With RPBE on r2SCAN+rVV10 geometries, we obtain for an MFM capacitor at 0 V (ferroelectric: Pca21 Hf₀.₅Zr₀.₅O₂ (001), both electrodes: Si-terminated CoSi₂ (001)) (8 cation planes thick, ordered alloy, fluorite-type CoSi2 strained to fit the film, abrupt single-domain model, polarization counted from cubic fluorite, with 1/2 O added and 1/2 H added for each outermost cation at its top interface, polarized toward the top interface) (remark: not checked against measurements; the electrode is strained by up to 5.1%; an electrode reconstructed; includes any change in the interface's reconstruction) a stoichiometric-to-hydroxylated interface energy change, referenced to O₂ and H₂ at 0 K, uncorrected of -3.15 eV per OH added.